First-principles data

Calculations on SnPBr [P3m1] with PBE+D3(BJ) yield an electron effective mass of 0.34 m_0.